Calculated properties

## GeOSe (space group P2₁/c)
r²SCAN+rVV10 results
theoretical energy band gap of an isolated layer: 3.10 eV
theoretical E_g,dir (monolayer): 3.16 eV